Computed values

r²SCAN run on Zn₂Pd₃O₈ (space group C2/m, #12) finished: hole mass 5° off the ab-plane normal = 1.8 m0, mh* (5° from a) = 4.9 m0, hole effective mass along the b axis = 6.3 m0